r2SCAN+rVV10 run on free-standing TiO2(110) thin film (rutile, P42/mnm, 6 cation layers), (2×1) slab cell, clean, 1 Zn-for-Ti substitution and 1 V_O per 38 Å² surface unit cell, dopants in the surface cation plane (remark: this method missed its lab check) finished: segregation energy from the film's middle (negative if favorable) = -0.422 eV per Zn
r2SCAN+rVV10 run on a free-standing (001) film of 6 cation layers cut from polar orthorhombic (Pca21) Hf0.5Zr0.5O2, polar axis c, Hf and Zr in alternate planes, 1×2 cell, with 2 × (OH⁻ added on the positive face and H⁺ added on the negative face), doped with 1 Zn for Hf and 1 O vacancy per 53 Å² cell, dopants in the outermost cation layer at the polarization's negative face (remark: this method missed its lab check; includes a lasting rearrangement of the host; the doped film is only metastable with the dopants in the middle; includes a rearrangement of a face with the dopants in the middle) finished: segregation energy from the film's middle (negative if favorable) = -1.381 eV per Zn